Calculated properties

Compound & Space group & Case & Theory & E$_{surf}$ [J/m^2] \\
\hline
intermetallic PdNi$_{5}$ & P$\bar{3}$m1 & (10$\bar{1}$0) facet, d$_{slab}$ = 6.6 Å & SevenNet-0 (machine-learned potential) & 1.68 \\